{"formula": "hydroxylated monoclinic HfO2(-111), with 2.3 terminal OH and 2.3 bridging OH per nm²", "case": "reaction OH* + BuSH → SBu* + H2O (BuSH = butanethiol), 1.31 nm² cell", "xc": "HSE06-D3(BJ)//r²SCAN+rVV10", "remark": "not checked against measurements", "adsorbed-product state energy with respect to the isolated reactants [eV]": -1.30, "reaction energy from the separated reactants to the separated products [eV]": -0.33, "energy required to desorb the gaseous product [eV]": 0.97}